Au5W3 [Im-3m]; PET-OMat-S (machine-learned potential); ω_max(Γ) of the simulation cell: 153.7 1/cm
As3In4P [P-43m]; PBE+D3(BJ) (remark: doubtful); ω_max(Γ) of the simulation cell: 291.2 1/cm
In6AlBN2P6 [Imm2]; DFT-PBE; ω_max(Γ) of the simulation cell: 606.1 1/cm; alloy formation enthalpy from the Amm2 parent compounds In3AlNP3 and In3BNP3: 2.746 meV atom⁻¹
AlN [F-43m]; DFT (r2SCAN); ω_max(Γ) of the simulation cell: 728.4 1/cm
C2GeO4Si3 [C2]; MACE-MPA-0+D3(BJ) (machine-learned potential); ω_max(Γ) of the simulation cell: 749.8 1/cm; alloy formation enthalpy from the I-4m2 parent compounds Ge2CO2 and Si2CO2: -15.97 meV atom⁻¹
Cd3F2BrCl3 [Fmm2]; PET-MAD-S 1.6 (machine-learned potential); ω_max(Γ) of the simulation cell: 521.1 1/cm; alloy formation enthalpy from the I4/mmm parent compounds Cd3F2Br4 and Cd3F2Cl4: -0.043 meV atom⁻¹
AgF3LiN3Nb2 [C2]; SevenNet-0 (machine-learned potential); ω_max(Γ) of the simulation cell: 963.6 1/cm
GeHf2N8Si2Sn [Pm]; MACE-MPA-0 (machine-learned potential); ω_max(Γ) of the simulation cell: 819.5 1/cm
bismuth monobromide [C2/m]; PBE+D3(BJ); ω_max(Γ) of the simulation cell: 146.9 1/cm
Li4TaBiNb2O12 [C2]; SevenNet-0 (machine-learned potential); ω_max(Γ) of the simulation cell: 716.4 1/cm
InN [F-43m]; DFT-PBE; ω_max(Γ) of the simulation cell: 541.3 1/cm
Al3As3InP [Pm]; DFT-PBEsol; ω_max(Γ) of the simulation cell: 393.1 1/cm; alloy formation enthalpy from the Pm parent compounds In4PAs3 and Al4PAs3: 13.63 meV atom⁻¹
HfO8TiVZr [Cmm2]; PET-OMat-S (machine-learned potential); ω_max(Γ) of the simulation cell: 767.4 1/cm; alloy formation enthalpy from the Cmm2 parent compounds HfZr2TiO8 and HfV2TiO8: 19.20 meV atom⁻¹
Fe3CoIr3In [Pmmm]; SevenNet-l3i5 (machine-learned potential); ω_max(Γ) of the simulation cell: 256.6 1/cm
B1 lead(II) sulfide; DFT (r2SCAN); ω_max(Γ) of the simulation cell: 100.0 1/cm
Br3I3Rb2Sn [Fmm2]; PET-OMAD-S (machine-learned potential); ω_max(Γ) of the simulation cell: 201.3 1/cm